Computed values

Ru vacancy in a stack of amorphous Al2O3 between Ru(0001) electrodes, 4.2 Å inside the electrode from interface 1, at a site bonded to 12 Ru, 10.5×10¹³ per cm² / LAK (remark: one site in one model; only its sign was checked against measurements) / electron barrier shift (positive for an increase in effective work function): 0.00 eV
F-for-O substitution in a monoclinic HfO2(001) stack with Ti3AlC(001) electrodes on both sides, 5.4 Å from the electrode's outer plane at interface 1, in the monoclinic HfO2, at a site bonded to 3 Hf, 7.5×10¹³ per cm² / HSE06 (remark: one site in one model; run without spin; only its sign was checked against measurements) / electron barrier shift (positive for an increase in effective work function): 0.12 eV